First-principles data

formula, space group, method, E_form [eV/atom]
NbCuGa2, #123, DFT-PBE, -0.28
Cs3Ba5Au10Sn2, R-3m, DFT-PBE, -0.61